Formula	Symmetry	Case	Method	Remark	Result
Sr3AuIn3Ge2	P31m	neutral Ge vacancy, 27-atom cell	DFT-PBEsol	-	mean outward shift of the defect site's first shell of neighbours -0.008 Å; largest shift of a host atom 0.105 Å
ordered In$_{0.6}$Al$_{0.4}$As$_{0.6}$Sb$_{0.4}$	Imm2	-	HISS	-	calculated smallest direct gap 1.159 eV; hole mass (harmonic mean over directions) 0.175 m_e
Sc$_8$PdCu$_2$	C2/m	-	DFT-HSE06	doubtful: it includes the strain energy of another functional's geometry	formation energy -0.31 eV/atom
Y$_2$Rh$_4$AlGe$_3$	P$\bar{4}$m2	substitutional Au on the Rh site (site 1 of 3), 25% Au doping	DFT-r2SCAN	-	lattice constant a 4.125 Å; lattice constant c 10.54 Å; mean distance from the doped site to its 4 nearest neighbours 2.558 Å; change in volume per atom 2.646 %